DFT results

Calculations on triclinic NbTaY2O8 [No. 2] with SevenNet-0+D3(BJ) (machine-learned potential) (remark: doubtful: the cell and its end members may not have kept one structure) yield a ΔH_mix relative to YNbO4 (P21/c) and YTaO4 (P21/c) of -0.025 meV atom⁻¹.